Simulation summary

Ti4WNbSi2C8 in Pm, no. 6 | DFT (r2SCAN) (remark: doubtful: the cell and its end members may not have kept one structure) | energy of mixing ΔE_mix (reference states: WTi2SiC4 and NbTi2SiC4, both in space group Pm) -4.774 meV per atom